Computed values

HSE06-D3(BJ)//r2SCAN+rVV10 run on amorphous SiO2 with 4.1 OH per 100 Å² of surface, reaction O-H* + Ge2H6 → O-GeH2(GeH3)* + H2, slab cell with a surface area of 1.45 nm² (remark: r2SCAN+rVV10 missed its lab check on barriers; one patch of a glass that a learned potential made; the slab has a lower form) finished: activation barrier (from the adsorbed state) = 1.90 eV, transition-state energy (relative to the separated reactants) = 1.19 eV
DD-r2SCAN run on β-Ga2O3 [C2/m, no. 12], lithium atom occupying a gallium lattice site, 4-coordinate Ga site, mean Ga–O bond length 1.84 Å, spin-only moments 2 μB (charge 0) and 1 μB (charge -1) (remark: such barriers missed their lab check, and real ones can be far lower) finished: Marcus capture barrier (electron capture at charge 0) = 0.76 eV
scalar-relativistic r2SCAN run on Si–Ga pair (neutral atoms, isolated), head-on approach along the lowest potential curve found, at the stated c.m. energy (remark: not checked against measurements) finished: distance of closest approach (at 1000 eV) = 0.4727 Å, distance of closest approach (at 3000 eV) = 0.3151 Å
transition-state theory on rev-vdW-DF2//r2SCAN+rVV10 run on Ru(0001) (clean surface), reaction Ru(tmm)(CO)3 → Ru(tmm)(CO)2* + CO* (Ru(tmm)(CO)3 = tricarbonyl(trimethylenemethane)ruthenium) at a full inhibitor layer of acetic acid (bound by AcOH → C2H3O2* + ½ H2; 7.6 per nm²), surface cell area 1.57 nm², p = 10 Pa (remark: not checked against measurements; a surface atom is drawn up, over an unknown barrier; from a constrained structure, not a true saddle; its electronic state is in doubt; other bonds change too; with estimated vibrations) finished: log10 of the rate constant of the reaction from the adsorbed state in s⁻¹ (250 °C) = -47.6
DFT-HSE06 run on wurtzite GaN with B on 16.7% of the cation sites, stress-free, one quasi-random Ga40B8N48 cell (remark: not checked against measurements) finished: static permittivity perpendicular to c (at fixed strain) = 9.60, static permittivity along c (at fixed strain) = 11.25
r2SCAN on HSE06 geometries run on cubic BN, boron-site vacancy, charge 0, spin 3/2, about Td symmetry, nucleus: N with 4 B at 1.56 to 1.58 Å, 2.45 Å from the atom with the most spin, mean of 12 alike finished: quadrupole coupling eQVzz/h of ¹⁴N = 0.21 MHz, net spin on the atom (in its Voronoi cell) = 0.041 electrons
r2SCAN+rVV10 run on atomic H adsorbed on Co(0001), with a full layer of H in fcc hollows, coverage of 1.19 nm⁻² finished: deformation energy of the surface = 0.68 eV, interaction energy of the deformed adsorbate and surface = -2.64 eV, nonlocal dispersion term of the adsorption energy = -0.05 eV, zero-point energy change on adsorption = 0.19 eV, highest harmonic wavenumber of the adsorbate = 1206 cm-1
r2SCAN-D4//ωB97X-D3(BJ) run on gas-phase dissociation GeCl3(Me-amd) → GeCl3 + Me-amd, Me-amd: N,N'-dimethylacetamidinato (remark: not checked against measurements) finished: bond dissociation energy at 0 K = 3.05 eV
PBE0-D3(BJ)//ωB97X-D3(BJ) run on pre-reaction complex of the gas-phase ligand exchange WOF4 + Al(CH3)3 → WO(CH3)F3 + Al(CH3)2F, multiplicity = 1 (remark: not checked against measurements) finished: enthalpy at 298 K relative to the separated reactants = -22.9 kJ/mol
optB88-vdW//rev-vdW-DF2 run on reaction Mo(cyclo[CCHCHCHCHCH])* → Mo* + cyclo[CCHCHCHCHCH]* on Si-terminated hexagonal MoSi2(10-11) (remark: the same calculation in rev-vdW-DF2 missed its lab check; the saddle has no imaginary mode on a rigid slab) finished: activation barrier from the adsorbed reactant = 1.61 eV
DFT-HSE06 run on 4H-SiC, interstitial iron atom, net magnetization 2 μB (q = +2), 3 μB (q = +1), metastable geometry for q = +2 (remark: a lower electronic state was found) finished: transition level above valence band (+2/+1) = 0.31 eV, transition level below conduction band (+2/+1) = 2.83 eV
DLPNO-CCSD(T)/CBS//B3LYP-D4 plus ωB97M-V/SMD solvation run on acidic hydrolysis of SiCl2(OH)-Cl with H3O⁺ in aqueous solution (Si–Cl bond scission), extra explicit waters: 3, etchant: 1 M, mechanism: associative (remark: this method missed its lab check; the change with temperature is unreliable; probably too high, as the hydronium must stay beside the bond) finished: log10 of the Eyring rate per bond in s⁻¹ (80 °C, 1 mol/L of etchant) = -0.4, log10 of the Eyring rate per bond in s⁻¹ (160 °C, 1 mol/L of etchant) = 0.1